DFT results

At the r²SCAN on r²SCAN+rVV10 geometries level, a surface Ni atom (bonded to 5 Si, and to N of the adsorbate; 1.7 Å below the adsorbate-free surface's top heavy atom) beside reacted NO (split into N (on Ni and Si) and O (on Si)) on pristine (010) facet of Pnma NiSi (smallest lattice constant b) (adsorbate coverage of 0.89 per nm²) (remark: the thin slab distorts; the surface is metastable, as it has a lower form; other products may be lower) shows a Bader charge of Ni (ground state) of -0.46 e and a Bader charge of Ni (with the core hole, counting its charge) of -0.05 e. At the hybrid DFT (HSE06) level, polar orthorhombic (Pca21) Hf0.5Zr0.5O2 with S on 6.25% of the anion sites (fully relaxed, single Hf$_{16}$Zr$_{16}$O$_{60}$S$_{4}$ SQS) (remark: not checked against measurements) shows a calculated band gap (counting any defect levels) of 3.78 eV. According to hybrid DFT (HSE06), a substitutional W impurity at the Zr site (W$_{Zr}$) in ordered Hf$_{0.5}$Zr$_{0.5}$O$_{2}$ (P2$_{1}$) (atomically ordered alloy) has a distance from the W atom to its nearest neighbour, O (charge -1) of 2.06 Å, a displacement of the W atom from the lattice site (charge -1) of 0.32 Å, a distance from the W atom to its nearest neighbour, O (charge -3) of 2.03 Å, a displacement of the W atom from the lattice site (charge -3) of 0.74 Å, a distance from the W atom to its nearest neighbour, O (charge -4) of 2.04 Å and a displacement of the W atom from the lattice site (charge -4) of 0.84 Å. At the scalar-relativistic Hartree-Fock level, an isolated pair of neutral Ca and Ni atoms (lowest electronic state found, head-on collision, by centre-of-mass energy) (remark: not checked against measurements) shows a distance of closest approach (at 10 eV) of 1.532 Å, a distance of closest approach (at 30 eV) of 1.196 Å, a distance of closest approach (at 100 eV) of 0.915 Å, a distance of closest approach (at 300 eV) of 0.700 Å, a distance of closest approach (at 1000 eV) of 0.508 Å and a distance of closest approach (at 3000 eV) of 0.3397 Å. According to r²SCAN+rVV10, the reaction C6H11O* + H2O → C6H12O + OH* at a full inhibitor layer of 3-hexyne (bound by hexyne + H* → C6H11*; 3.0 per nm²) on hydroxylated monoclinic ZrO$_{2}$($\bar{1}$11) with 4.5 bridging OH nm⁻² (simulation cell cross-section 1.33 nm²) has a length of the new O-Zr bond in the product of 2.01 Å. At the LAK on r²SCAN geometries level, an H atom (of a hydroxyl; nearest O at 0.971 and 1.97 Å; its O has Ga at 1.92 Å (which has 5 O), Zn at 2.01 Å (4 O), In at 2.50 Å (5 O)) at interstitial H (charge -1; as a hydroxyl; nearest metals Zn at 2.4 Å, Ga at 2.4 Å, Ga at 2.5 Å, In at 2.7 Å and Zn at 2.7 Å) in amorphous InGaZnO4 (cooled at 270 K/ps) (remark: such values missed their lab check, which had only other elements; a learned potential made the glass; the structure isn't a minimum in HSE06; it may ionize in a larger cell; metals trap two of the electrons, and in HSE06 such forms are almost never as stable as charge +1) shows a quadrupole coupling C_Q of ²H of 0.278 MHz and a field-gradient asymmetry η of 0.05. According to hybrid DFT (HSE06), an O vacancy holding one H (charge 0; as H on metal; the missing O was bonded to 3 Ga; nearest metals Ga at 1.3 Å, Ga at 1.7 Å, Ga at 2.8 Å, Ga at 3.3 Å and Ga at 3.5 Å) in amorphous Ga-Zn oxide (Ga:Zn = 5:1) (remark: not checked against measurements; a learned potential made the glass) has an energy relative to the mean of the two neighbouring charge states (positive if this form is never stable) of 0.99 eV. At the scalar-relativistic r²SCAN level, the isolated neutral Be–N diatomic system (sign convention: + for a positive N end, state: lowest found) shows a dipole moment (0.05 Å apart) of 0.23 D, a dipole moment (0.07 Å apart) of 0.67 D, a dipole moment (0.1 Å apart) of 1.97 D, a dipole moment (0.125 Å apart) of 3.80 D, a dipole moment (0.15 Å apart) of 5.00 D and a dipole moment (0.2 Å apart) of 4.32 D. According to ωB97M-V//ωB97X-D3(BJ), gaseous GeH(NMe2)2 (name: bis(dimethylamido)hydridogermanium) has a Ge 4p share of the orbital emptied by vertical ionization of 36 %, a N 2p share of the orbital emptied by vertical ionization of 34 %, a Ge 4s share of the orbital emptied by vertical ionization of 13 %, a H 1s share of the orbital emptied by vertical ionization of 12 % and a root-mean-square radius of the orbital emptied by vertical ionization of 2.0 Å. At the PW6B95-D3(BJ)//ωB97X-D3(BJ) level, the gas-phase reaction HfCl4 + cyclo[OSiH2OSiH2OSiH2] → Hf(OSiH2OSiH2OSiH2Cl)Cl3 (second reactant: a molecular model of a siloxane ring of three Si; surface modeled: silica) (remark: not checked against measurements; the new group bends back onto the metal, which a surface may not allow) shows a reaction enthalpy at 298 K of -31.1 kJ/mol. According to DFT (r2SCAN), Li2PtIn (F-43m) has a lattice constant a of 6.328 Å. At the r²SCAN+rVV10 with HSE06 band edges level, a substitutional P impurity at the Ge site (P$_{Ge}$) in cristobalite-like germanium diselenide (I$\bar{4}$2d) (under the most favourable growth conditions for the dopant, Δμ_P = -0.17 eV and Δμ_Ge = -0.9 eV relative to the elemental phases) (remark: not checked against measurements) shows a formation energy with Fermi level at valence band top (charge +1) of -0.65 eV, a formation energy with Fermi level at valence band top (charge 0) of 0.88 eV, a formation energy with Fermi level at valence band top (charge -1) of 2.29 eV and a formation energy with Fermi level in mid gap of 0.54 eV. At the transition-state theory on RPBE//r²SCAN+rVV10 level, the reaction Cl* + H* → HCl(g) (recombinative desorption) at neighbouring atoms of two dimers in one row (Si-Cl and Si-H) on otherwise H-covered Si(001)-2×1, with one As atom in the nearest like top site that isn't bonded to the site (no H on As, 2.36 nm² cell) (remark: r2SCAN+rVV10 missed its lab check on barriers; the products lie above the transition state) shows a log10 of the rate constant of crossing the barrier in s⁻¹ (400 °C) of -6.0, a log10 of the rate constant of crossing the barrier in s⁻¹ (600 °C) of -1.4, a log10 of the rate constant of crossing the barrier in s⁻¹ (800 °C) of 1.5 and a log10 of the rate constant of crossing the barrier in s⁻¹ (1000 °C) of 3.5. According to DFT (r2SCAN), a Ti interstitial (Ti$_{i}$) in β-silicon nitride (net magnetization 3 μB (q = +1), 2 μB (q = 0)) (remark: one charge is never the lowest (negative U); such energies were too low in their lab check) has a vertical emission energy if radiative (electron capture at charge +1) of 0.21 eV, a vertical photoionization energy (electron release from charge 0) of 1.34 eV, a vertical emission energy if radiative (hole capture at charge 0) of 3.65 eV and a vertical photoionization energy (hole release from charge +1) of 4.78 eV. According to transition-state theory on rev-vdW-DF2//r²SCAN+rVV10, the reaction SiH4 → SiH3* + H* (opening one of the surface's Si-O bonds) on amorphous SiO$_{2}$ after drying, with exposed, strained Si and a free OH coverage of 1.4 per nm² (1.45 nm² supercell, gas pressure 10 Pa) (remark: this method missed its lab check on sticking probabilities; one patch of a glass that a learned potential made; the product can fall back, so it assumes a further step that takes 1 s; the slab has a lower form) has a log10 of the net rate per site in s⁻¹, ignoring competing reactions (150 °C) of -0.7, a log10 of the net rate per site in s⁻¹, ignoring competing reactions (250 °C) of -0.4, a log10 of the net rate per site in s⁻¹, ignoring competing reactions (350 °C) of -1.4 and a log10 of the net rate per site in s⁻¹, ignoring competing reactions (450 °C) of -2.7. According to RPBE ΔSCF on r²SCAN+rVV10 geometries, a Br atom (bonded to H, and to Ru of the surface; donating an H bond to O) of intact adsorbed HBr on Ru(0001)-(2×2) with 0.25 ML of O in hcp sites (adsorbate coverage of 0.99 per nm²) (remark: not checked against measurements; at best metastable, as a reacted form is lower) has a core-level Br 3d5/2 binding-energy shift (relative to Br bonded to H in gaseous HBr, after adding the adsorbate-free surface's work function) of -1.80 eV.